DFT results

compound & symmetry & system & functional & remark & result \\
\hline
Pd$_{3}$Sb & Fm-3m & - & r2SCAN, for the best-conducting or the mean polarisation & - & lowest plasmon energy for the most conductive or the average polarisation 17.20 eV \\
Th$_{5}$SiSb$_{3}$ & C2/m & - & r2SCAN+rVV10 & - & net magnetic moment μ 0.0 μ_B/atom \\
BeCa$_{2}$As$_{2}$ & Ibam & - & r2SCAN & - & net magnetic moment μ 0.0 μ_B/atom \\
ZrO2 & Pbcn & window: 700 1400 & perturbation theory for the Raman spectrum (r2SCAN, on vdW-DF3-opt2's modes) & - & scattering efficiency S of the strongest band at Raman shifts from 700 to 1400 cm⁻¹ 0.4 10⁻⁹ per cm and steradian; total Raman scattering efficiency in the 700–1400 cm⁻¹ range (excluding LO modes) 0.4 10⁻⁹ per cm and steradian; integrated intensity of the dominant Raman line in the 700 to 1400 cm⁻¹ window normalised to the sum over all lines above 50 cm⁻¹ (LO lines excluded) 0.0 % \\
SnCa$_{3}$Ge$_{2}$Te$_{6}$ & Pm & - & rev-vdW-DF2 & - & calculated E$_{gap}$ 0.8 eV \\
α-SrGeO$_{3}$ & - & - & r2SCAN & - & net magnetic moment μ 0.0 μ_B/atom \\
AgCdBr3 & R3c & - & PBEsol & - & mass density 5.72 g cm⁻³ \\
TlCl3 & C2/m & - & r2SCAN+rVV10 & without LO-TO splitting & top zone-centre optical mode 258 cm^-1 \\